Calculated properties

SrTiN₂ in P2₁/c, monoclinic by r²SCAN -> volume 16.1 Å³/atom
Ba₃ZnTiN₄ in Pnna, orthorhombic, spin-unpolarized by r²SCAN -> density 5.83 g/cm³, cohesive energy 4.50 eV/atom
Pd₃B in Pnma, orthorhombic by r²SCAN+DMFT at 600 K with a fixed double counting -> magnetic ions' share of the states at the poorer edge of the gap by DMFT, taken as 0 if there is no gap or a wide band sets it 0.00 %
AgZnBSe₃ in Cc, monoclinic by r²SCAN+rVV10 -> density 5.96 g/cm³, energy above competing phases 41 meV/atom, cohesive energy 3.56 eV/atom
ordered Sc₀.₇₅In₀.₂₅N in Cmmm, orthorhombic by r²SCAN -> computed band gap 1.16 eV
Y₅Ge in Pnma, orthorhombic by r²SCAN -> formation energy -0.35 eV/atom
La₂MnIrN₄ in P4/mmm, tetragonal by r²SCAN -> formation energy -0.94 eV/atom
Sr3Y2P4 in Pmc21 by r²SCAN -> formation energy -1.49 eV/atom
TiCrSi₂ in Cmmm, orthorhombic by r²SCAN -> density 4.81 g/cm³, energy above competing phases 51 meV/atom, cohesive energy 4.87 eV/atom, states at Fermi level 0.48 per eV per atom
Ti₂Mn₂FeAl in Cmcm, orthorhombic by r²SCAN -> magnetic moment 0.82 μB/atom
Pr2Co2O7 in Fd-3m by r²SCAN+U -> density 6.44 g/cm³, energy above competing phases 176 meV/atom
CaFeO₂ in I4₁/amd, tetragonal by r²SCAN+U -> shear modulus 74 GPa, Young's modulus 187 GPa